[r2SCAN] CoPt₄ in R3̄m: C11 = 431 GPa, C12 = 190 GPa, C13 = 172 GPa, C33 = 362 GPa, C44 = 42.2 GPa, C14 = -13.7 GPa
[r2SCAN] Ca2Rh3Si5 in C2/c: C11 = 239 GPa, C12 = 83.9 GPa, C13 = 91.6 GPa, C22 = 220 GPa, C23 = 114 GPa, C33 = 184 GPa
[r2SCAN] PtAsTe in P213: C11 = 191 GPa, C12 = 76.3 GPa, C44 = 40.4 GPa
[r2SCAN+rVV10] Cd₂ZnTe₃ in Cc: C11 = 72.2 GPa, C12 = 34.8 GPa, C13 = 29.7 GPa, C22 = 72.8 GPa, C23 = 30.2 GPa, C33 = 75.9 GPa
[r2SCAN] BaCaPtO₃ in C2/m: C11 = 234 GPa, C12 = 63.8 GPa, C13 = 66.0 GPa, C22 = 305 GPa, C23 = 56.9 GPa, C33 = 137 GPa
[r2SCAN] ScRhGa₅ in P4/mmm: C11 = 188 GPa, C12 = 36.5 GPa, C13 = 77.7 GPa, C33 = 178 GPa, C44 = 51.0 GPa, C66 = 31.1 GPa
[r2SCAN] La₂Y₂Co in C2/m: C11 = 55.7 GPa, C12 = 27.0 GPa, C13 = 11.9 GPa, C22 = 55.6 GPa, C23 = 30.7 GPa, C33 = 47.3 GPa
[r2SCAN+rVV10] CsNaPuCl₆ in P3̄1c: C11 = 19.4 GPa, C12 = 12.3 GPa, C13 = 9.9 GPa, C33 = 11.5 GPa, C44 = 7.1 GPa, C15 = 3.6 GPa
[r2SCAN] neodymium disilicate in P2₁/c: C46 = 18.5 GPa
[r2SCAN] Sc₂MnNiGa₄ in Amm2: C44 = 39.9 GPa, C55 = 74.4 GPa, C66 = 94.5 GPa
[r2SCAN+rVV10] C₁₂H₁₁ClO in Cc: C11 = 24.6 GPa, C12 = 7.2 GPa, C13 = 9.4 GPa, C22 = 35.7 GPa, C23 = 5.1 GPa, C33 = 18.1 GPa
[r2SCAN] CuBSe₂ in C2/m: C11 = 122 GPa, C12 = 33.5 GPa, C13 = 25.4 GPa, C22 = 54.8 GPa, C23 = 20.8 GPa, C33 = 64.9 GPa
[r2SCAN] LaY₃B₂₄ in P4/mmm: C11 = 487 GPa, C12 = 26.1 GPa, C13 = 25.2 GPa, C33 = 480 GPa, C44 = 47.9 GPa, C66 = 56.1 GPa
[r2SCAN] Zr3PdPt2In2Al in Amm2: C44 = 73.4 GPa, C55 = 84.3 GPa, C66 = 83.9 GPa
[r2SCAN] Sc₄GaN₃ in P6₃/mmc: C11 = 317 GPa, C12 = 83.7 GPa, C13 = 64.8 GPa, C33 = 298 GPa, C44 = 104 GPa
[r2SCAN] Mg₂GaCrN₄ in Pmn2₁: C11 = 280 GPa, C12 = 108 GPa, C13 = 98.6 GPa, C22 = 262 GPa, C23 = 108 GPa, C33 = 237 GPa
[r2SCAN+rVV10] BaSrVS₄ in P2₁/m: C11 = 60.5 GPa, C12 = 21.4 GPa, C13 = 33.3 GPa, C22 = 51.4 GPa, C23 = 26.5 GPa, C33 = 82.1 GPa
[r2SCAN] Sc3Pd2Cu in P-3m1: C11 = 167 GPa, C12 = 87.2 GPa, C13 = 83.2 GPa, C33 = 171 GPa, C44 = 36.2 GPa, C14 = -5.5 GPa
[r2SCAN] ScB3O6 in C2: C11 = 124 GPa, C12 = 96.0 GPa, C13 = 75.2 GPa, C22 = 95.4 GPa, C23 = 54.2 GPa, C33 = 264 GPa
[r2SCAN] Sr₅MnN₅ in C2/m: C44 = 13.1 GPa, C55 = 25.4 GPa, C66 = 37.4 GPa, C15 = 0.4 GPa, C25 = -3.3 GPa, C35 = 6.4 GPa
[r2SCAN] Na₄Ga₂S₅ in P2₁/c: C44 = 18.3 GPa, C55 = 19.8 GPa, C66 = 20.7 GPa, C15 = 5.5 GPa, C25 = 2.6 GPa, C35 = 5.1 GPa
[r2SCAN] AgZnF₄ in P2₁/c: C46 = -19.7 GPa
[r2SCAN+U] YNMO in C2/m: C46 = -10.9 GPa
[r2SCAN+rVV10] C₈H₁₈BBr₂NO₂ in P1̄: C45 = 0.6 GPa, C46 = 0.5 GPa, C56 = 1.0 GPa